First-principles data

Calculations on Pb6S5Se in P-3m1 with r²SCAN+SOC yield a heat of formation of -0.57 eV per atom.

With PBEsol, we obtain for GaAl3N3As in P3m1 (-0.8% biaxial strain in the (0001) plane) a mean density of states in a window of roughly ±0.2 eV centred on EF of 0.163 states/eV per atom, a strain energy per atom of 1.581 meV per atom and an average in-plane stress (tensile positive) of -2.146 GPa.

With WC, we obtain for CuSn2 in Fm-3m (cell parameters taken from PdSn2) a calculated band gap of 0.00 eV.

Calculations on Cd3Mg3S4Se2 in P3m1 with MACE-MPA-0 (machine-learned potential) yield a mean atomic volume of 26.1 Å^3/atom.